GGA-PBEsol run on chalcopyrite-type NaPN2, (001)-plane biaxial strain: -2.4% (remark: without LO-TO splitting) finished: highest optical phonon frequency at Γ = 1107 1/cm
PET-OMat-S (machine-learned potential) run on Ga2AlBN4 (R3m) (remark: without LO-TO splitting) finished: highest optical phonon frequency at Γ = 1105 1/cm